Simulation summary

- SiI2(a) → SiI(a) + I(a) on the Si-terminated (112) face of the tetragonal polymorph of WSi2: RPBE//rev-vdW-DF2 (remark: not checked against measurements; a pose with a barely broken bond is lower) reaction energy (each species adsorbed separately) -0.49 eV
- YNiAl4 in Cmcm, r2SCAN structure, axes a < c < b: HSE06 + Boltzmann transport with a constant relaxation time (remark: the same calculation in r2SCAN missed its lab check on Hall coefficients for a constant mean free path; so anisotropic that a polycrystal's value can lie far from the mean) ordinary weak-field Hall coefficient at 295 K (negative if electron-like) (field along a) 2.10 ×10⁻¹⁰ m³/C, ordinary weak-field Hall coefficient at 295 K (negative if electron-like) (field along b) 0.771 ×10⁻¹⁰ m³/C, ordinary weak-field Hall coefficient at 295 K (negative if electron-like) (field along c) 1.24 ×10⁻¹⁰ m³/C, ordinary weak-field Hall coefficient at 295 K (negative if electron-like) (averaged over directions) 1.37 ×10⁻¹⁰ m³/C
- gas-phase dissociative ionization e⁻ + MgCl(NHMe) → Mg(NHMe)⁺ + Cl + 2 e⁻: PBE0-D3(BJ)//ωB97X-D3(BJ) (remark: not checked against measurements) thermochemical threshold energy at 0 K 11.82 eV
- W(CO)6 adsorption on isolated single-layer h-BN without a substrate, coverage 0.74 per nm², intact: r2SCAN+rVV10 (remark: not checked against measurements) adsorption energy (negative if bound) -0.39 eV
- bixbyite indium oxide in Ia-3, iron replacing indium, charge 0, spin 5/2, on the In site with 6 O at a mean 2.19 Å, about C2 symmetry, nucleus: In with 6 O at 2.12 to 2.24 Å, 3.35 Å from the atom with the most spin, mean of 2 alike: PBEsol on HSE06 geometries (remark: the isotropic part lacks core polarization) isotropic ¹¹⁵In hyperfine coupling a 2.29 MHz, axial ¹¹⁵In hyperfine coupling b (A∥ = a + 2b) 0.48 MHz
- SiGe:Al (F-43m, N_Al = 3.7×10²⁰ cm⁻³, 1.56% of Ge sites), ordered alloy, periodic array of neutral dopants, at the undoped r2SCAN lattice, no spin-orbit coupling: r2SCAN meta-GGA (remark: not checked against measurements) Fermi level below the valence band edge (undoped host with as many holes in rigid bands) 0.190 eV, density of states at the Fermi level (undoped host with as many holes in rigid bands) 3e+21 per eV per cm³
- a-In–Ga–Zn–O with cation ratio In:Ga:Zn = 2:2:1, Ga atom (neighbours O at 1.83, 1.86, 1.86 and 1.86 Å; nearest metal Zn at 2.87 Å; 2.44 Å from the defect) at interstitial H (charge +1; as a hydroxyl; nearest metals Ga at 2.4 Å, In at 2.5 Å, Zn at 2.8 Å, Ga at 2.9 Å and In at 3.4 Å): HSE06 ΔSCF on r2SCAN geometries (remark: not checked against measurements; a learned potential made the glass; without the cell's charged background, about 0.2 eV higher per unit of positive charge) core-level Ga 2p binding-energy shift (relative to its element's mean in the defect-free film) 0.76 eV
- Al3Ni in Pnma, substitutional Al on the Ni sublattice paired with a single Ni vacancy: r2SCAN meta-GGA (remark: not checked against measurements; a lower path may exist) migration volume (along a) 7.8 Å³, Vineyard attempt frequency (along a) 85 THz, magnitude of the saddle's imaginary frequency (along a) 3.6 THz
- amorphous In-Zn oxide (In:Zn = 1:3), Zn atom (neighbours O at 1.94, 1.96 and 1.97 Å; nearest metal Zn at 2.69 Å; 2.0 Å from the defect) at an O vacancy (charge +1; the missing O was bonded to 4 Zn; nearest metals Zn at 1.7 Å, Zn at 2.0 Å, Zn at 2.4 Å, Zn at 2.5 Å and Zn at 3.4 Å): LAK on r2SCAN geometries (remark: not checked against measurements; a learned potential made the glass; the isotropic part lacks core polarization; this form is never the stable one in HSE06) isotropic ⁶⁷Zn hyperfine coupling 161 MHz, principal ⁶⁷Zn hyperfine value (smallest in size) 150 MHz, principal ⁶⁷Zn hyperfine value (middle in size) 153 MHz, principal ⁶⁷Zn hyperfine value (largest in size) 179 MHz
- clean (0001) surface of ruthenium, pentakis(dimethylamido)tantalum adsorbed on a full inhibitor layer of bis(dimethylamino)dimethylsilane (bound by SiMe2(NMe2)2 → SiC6H17N2* + ½ H2; 1.9 per nm²), less one molecule per cell,, 1.57 nm² cell: transition-state theory on optB88-vdW//r2SCAN+rVV10 (remark: not checked against measurements; with estimated vibrations) Arrhenius activation energy of molecular desorption (250 °C) 1.30 eV, log10 of the rate constant of molecular desorption in s⁻¹ (150 °C) 4.2, log10 of the rate constant of molecular desorption in s⁻¹ (250 °C) 7.1, log10 of the rate constant of molecular desorption in s⁻¹ (350 °C) 9.1
- the gas-phase reaction CoCl2(PH3) → CoCl2 + PH3: a collision-limit estimate on PBE0-D3(BJ) (remark: not checked against measurements) log10 of an upper bound on the high-pressure rate constant in s⁻¹ (200 °C) 8.1, log10 of an upper bound on the high-pressure rate constant in s⁻¹ (300 °C) 9.5, log10 of an upper bound on the high-pressure rate constant in s⁻¹ (400 °C) 10.4
- non-crystalline InGaZnO4, In atom (bonded to 5 O; to 6 O without the defect; 2.72 Å from the defect) at interstitial H (charge +1; as a hydroxyl; nearest metals Ga at 2.4 Å, Zn at 2.5 Å, In at 2.7 Å, Ga at 2.8 Å and In at 3.1 Å): HSE06 on r2SCAN geometries (remark: such values missed their lab check, which had only other elements; a learned potential made the glass; the sign means little, as η is near 1) quadrupole coupling C_Q of ¹¹⁵In -395 MHz
- the gas-phase dissociative electron attachment e⁻ + ZrCl3Br → ZrCl2Br⁻ + Cl: CCSD(T)//ωB97X-D3(BJ) (remark: not checked against measurements; a ground state's spin is unsure) thermochemical threshold energy at 0 K 3.44 eV
- isolated system of one neutral molybdenum atom and one neutral tantalum atom, lowest electronic state found, the interaction energy over the bare nuclei's repulsion: scalar-relativistic r2SCAN (remark: not checked against measurements) screening function (0.8 Å apart) 0.0109, screening function (0.9 Å apart) 0.00725, screening function (1 Å apart) 0.00477
- amorphous In-Zn-O with In:Zn = 1:1, In atom (bonded to 5 O at 2.06 to 2.21 Å) (the lower in coupling of 2 such), defect-free, quenched sample 2: LAK on r2SCAN geometries (remark: such values missed their lab check, which had only other elements; a learned potential made the glass) quadrupole coupling C_Q of ¹¹⁵In -224 MHz
- gaseous CH2F2, name: difluoromethane: r2SCAN-D4//ωB97X-D3(BJ) adiabatic ionization energy 12.08 eV
- amorphous SiO2 with 4.1 OH per nm², B atom (bonded to 3 H, and to O of the surface) of intact adsorbed BH3, coverage 0.69 per nm²: r2SCAN+rVV10 (remark: one small patch, and a learned potential made the glass; the surface is metastable, as it has a lower form; at best metastable, as a reacted form is lower) shortest bond length B-H 1.20 Å, longest bond length B-H 1.23 Å, bond length B-O (to the surface) 1.65 Å, height above the adsorbate-free surface's top heavy atom 1.2 Å
- 180° DW on (31-40) in wurtzite-type InN, an IDB* with a kink every 3½ cells, whose step moves those kinks, at -2% biaxial strain across the polar axis: r2SCAN meta-GGA (remark: not checked against measurements; one structure has almost no gap) wall energy 258.7 mJ/m², barrier for the whole wall to move one step 123.8 mJ/m²
- HfO2 (hafnium oxide) in Pca21, titanium replacing hafnium, net spin 2 μB at charge +2 and 1 μB at charge +1: r2SCAN meta-GGA (remark: the same atoms are lower as another defect; one charge would lose its carrier to a band; from an extrapolated curve; such values missed their lab check) relaxation energy (charge +2, from the geometry of charge +1) 0.78 eV, Huang Rhys factor (charge +2, from the geometry of charge +1) 27
- aqueous cleavage of the Si-H bond of Si(SiH3)3-H (a cluster model of silicon) by HO2⁻ (keeping its O-O bond), 3 further explicit waters, etchant at 1 mol/L, associative path: DLPNO-CCSD(T)/CBS//B3LYP-D4 plus ωB97M-V/SMD solvation (remark: this method missed its lab check; the change with temperature is unreliable) log10 of the Eyring rate per bond in s⁻¹ (80 °C, 1 mol/L of etchant) -1.8
- amorphous In-Ga-O with In:Ga = 1:1, 12 O atoms (those within 4 Å of the defect) at interstitial H (charge -1; as H on metal; nearest metals In at 1.9 Å, In at 2.0 Å, Ga at 2.6 Å, In at 2.9 Å and Ga at 3.4 Å): r2SCAN meta-GGA (remark: not checked against measurements; a learned potential made the glass; usually not the lowest form at this charge; includes a lasting rearrangement of the glass; without the cell's charged background, about 0.2 eV higher per unit of positive charge) mean initial-state O 1s binding-energy shift (relative to the same atoms without the defect) 0.06 eV
- Mo(110), with half a layer of O in threefold hollows (2×1), Zr atom (bonded to 3 N and 5 C, and to 2 O of the surface) of intact adsorbed ZrCp(NMe2)3, coverage 0.89 per nm²: r2SCAN+rVV10 (remark: at best metastable, as a reacted form is lower) height above the adsorbate-free surface's top heavy atom 1.8 Å
- rhombohedral lanthanum aluminate, platinum at an interstitial site, with the pure elements as reservoirs: r2SCAN with HSE06 band edges (remark: a lower state may be missing; not checked against measurements) formation energy with Fermi level in mid gap 7.32 eV, most stable charge with Fermi level in mid gap 2 e
- α-AlF3(11-20), reaction Al* + 3 F* + Sn(acac)2(g) → Al vacancy + AlF2(acac)(g) + SnF(acac)(g) at a top Al atom (originally bonded to 5 F), 1.39 nm² cell: r2SCAN+rVV10 (remark: this method missed its lab check on which materials etch) overall reaction energy per atom removed 2.86 eV